| compound | symmetry | case | method | remark | result |
|---|---|---|---|---|---|
| FeCo2S4 | I41/amd | neutral S vacancy, 28-atom cell | HSE06 | - | density of states within about 0.4 eV of the Fermi level 0.029 states/eV per atom; spin polarisation near the Fermi level 37.76 %; net spin moment of the cell 16 μB; largest spin moment on one atom 3.504 μB |
| potassium magnesium tin telluride K₂MgSnTe₄ | I4̄2m, No. 121 | (1 0 0)-oriented surface, 17.1 Å film | PBEsol+D3(BJ) | doubtful: it includes the strain energy of another functional's geometry | surface energy 0.5 J/m2 |
| Ga5Al2As5Sb2 | P1 | neutral Al-on-As antisite (site 1 of 5), 28-atom cell | PBEsol | - | calculated widest gap near the Fermi level 0.232 eV; calculated gap between filled and empty levels 0.000 eV |
| intermetallic Ta₇Mo | I4/mmm, No. 139 | (1 0 0)-oriented surface, 6.9 Å film | r2SCAN | - | work function 4.8 eV |